DFT results

AgHg$_2$AlS$_4$ [I$\bar{4}$2m] by HSE06 with spin-orbit coupling where it matters, over all directions -> m$_e$* 0.17 mₑ
beta-LiAl by r2SCAN, with independent particles -> extinction coefficient k of the film at 193 nm 1.91, film n at 193 nm 0.27, thickness needed to block 193 nm light to OD 3 63 nm
Ti5Sn2 [C2/m] by PBEsol -> volumetric mass density 6.42 g/cc, energy relative to the most stable decomposition products 36 meV/atom, DOS at the Fermi level 1.20 per eV per atom
CuGaGeS$_4$ [I$\bar{4}$] by HSE06 -> formation energy from the elements -0.56 eV atom⁻¹
(01$\bar{1}$2) Ca$_5$Nb$_4$O$_{15}$ surface [P$\bar{3}$c1] by r²SCAN -> surface formation energy 1.10 J m⁻²
TbPt2Cu3 [P6/mmm] by r²SCAN -> volumetric mass density 12.84 g/cc, energy relative to the most stable decomposition products 20 meV/atom, DOS at the Fermi level 0.24 per eV per atom
Hf2ZrN4 [Pnma] by r²SCAN -> atomic volume 12.2 Å^3/atom
Na3LiWO5 [P-1] by r²SCAN -> largest eigenvalue of κ$_{lat}$ (r2SCAN, phonon BTE, T = 300 K) 2.99 W/m-K